Simulation summary

r2SCAN on r2SCAN+rVV10 geometries predicts that a slab model of the orthorhombic Pca21 HfO₂ (001) surface (free-standing, 6 cation layers) (polar axis c, with 1 × (3 O replaced by 2 N) on each face per 26 Å² cell, faces named by its polarization as cut) (remark: not checked against measurements) has an energy of the uncleaved crystal above the bulk monoclinic phase (space group P21/c) of 61.7 meV per cation.